Computed values

RPBE gives the Ru monomer on Cu(111) with a quarter of the first-layer atoms replaced by Ag (remark: not checked against measurements; the added element's arrangement is assumed) a hopping diffusion barrier in the easiest direction of 0.534 eV and a barrier for exchange with a surface atom of 0.763 eV.
r²SCAN+rVV10 gives a single Co adatom on Ru(0001) with In in a quarter of its top layer (remark: not checked against measurements; the slab's magnetism may be an artefact; the added element's arrangement is assumed) a hopping diffusion barrier in the easiest direction of 0.716 eV and a barrier for exchange with a surface atom of 1.668 eV.